Calculated properties

| compound | space group | theory | volume [Å³/atom] |
|---|---|---|---|
| Pb3As4O9 | R3, no. 146 | HSE | 22.4 |
| Al2Ti2GeO9 | C2/c, no. 15 | r²SCAN | 9.6 |